Simulation summary

Calculations on BaScAuTe3 (Cmcm) with PBEsol yield a lowest optical-branch frequency at the BZ center (negative for an imaginary mode) of -30.85 cm-1.